DFT results

DFT-PBEsol predicts that trigonal Pr2O2S(11-20) (P-3m1, trigonal) (3.9 Å thin film) has a mean nearest-neighbour distance of 2.277 angstrom, a film thickness measured between the outermost atomic centers of 2.056 angstrom and a shortest nearest-neighbor distance of 2.143 angstrom.
DFT-PBEsol predicts that tetragonal SmRuGe(100) (P4/nmm, tetragonal) (6.4 Å thin film) has a mean nearest-neighbour distance of 2.600 angstrom, a film thickness measured between the outermost atomic centers of 4.566 angstrom and a shortest nearest-neighbor distance of 2.445 angstrom.
DFT (r2SCAN) gives the (010) surface of CsRbAu2 (Amm2) (12.3 Å film) a mean nearest-neighbour distance of 3.159 angstrom, a film thickness measured between the outermost atomic centers of 9.940 angstrom and a shortest nearest-neighbor distance of 2.792 angstrom.
DFT (r2SCAN) predicts that monoclinic Au5Zn2Al2(010) (C2/m, monoclinic) (6.5 Å thin film) has a mean nearest-neighbour distance of 2.626 angstrom, a film thickness measured between the outermost atomic centers of 4.860 angstrom and a shortest nearest-neighbor distance of 2.583 angstrom.
DFT (r2SCAN) gives tetragonal NbZnGa(100) (P4/nmm, tetragonal) (9.2 Å thin film) a mean nearest-neighbour distance of 2.564 angstrom, a film thickness measured between the outermost atomic centers of 7.913 angstrom and a shortest nearest-neighbor distance of 2.493 angstrom.
rVV10 gives a two-dimensional crystal of rhombohedral CrMn3Te8 (R-3m, rhombohedral) (N = 2 layers) a mean nearest-neighbour distance of 2.706 angstrom, a z_max − z_min of the atomic positions of 9.720 angstrom and a mean layer spacing of 6.525 angstrom.
DFT-PBEsol predicts that a (11-20) film of CaLa2Ir (about 8 Å thick (on the ordered crystal's own axes), with Ba for the outermost Ca) has a mean nearest-neighbour distance of 3.056 angstrom, a z_max − z_min of the atomic positions of 6.623 angstrom and a substituent–host nearest-neighbor distance in the film of 4.183 angstrom.
DFT (r2SCAN) predicts that the (100) surface of WRh (Pmma) (8.8 Å film) has a mean nearest-neighbour distance of 2.609 angstrom, a film thickness measured between the outermost atomic centers of 6.639 angstrom and a shortest nearest-neighbor distance of 2.585 angstrom.